Calculated properties

At the r2SCAN+rVV10 level, AlBiBaS4 [P2_1/m] shows a shortest Al–S distance of 2.21 Å, a shortest Bi–S distance of 2.68 Å and a shortest Ba–S distance of 3.06 Å.